Calculated properties

1. PbH3BCl5NSi (space group P21/m): PBEsol+D3(BJ) CBM effective mass 0.89 m_0
2. BaNb2O6 (space group Pmma), -1.6% biaxial strain in the (010) plane: EV93 (remark: doubtful: the result may have an error that comes from the set-up or the analysis) CBM effective mass 0.68 m_0
3. Al3N2P (space group Cmc21): GGA-PBEsol CBM effective mass 0.38 m_0
4. Sr2Ti2SnO8 (space group C2/m): GGA-PBEsol (remark: doubtful) CBM effective mass 2.30 m_0
5. LaBiO3 (space group P-3m1), using the YBiO3 cell parameters: rSCAN (remark: doubtful) CBM effective mass 0.82 m_0
6. PbZrO3 (space group R-3c): TASK CBM effective mass 0.45 m_0
7. CdZn4S3Te2 (space group Imm2): SCAN CBM effective mass 0.14 m_0
8. Sn3SiO8 (space group C222): HSE CBM effective mass 0.29 m_0
9. Rb2TlCl5 (space group I4mm): r²SCAN CBM effective mass 0.63 m_0
10. MgZn5S6 (space group C222), -2% uniaxial strain along [001]: GGA-PBEsol CBM effective mass 0.18 m_0
11. Be2Zn3S3Te2 (space group R3m), under +1.8% shear between [0001] and [1-100]: r2SCAN+SOC CBM effective mass 0.23 m_0
12. C9H6CrO3 (space group P21/m), at a pressure of 1 GPa: r2SCAN+rVV10 CBM effective mass 2.30 m_0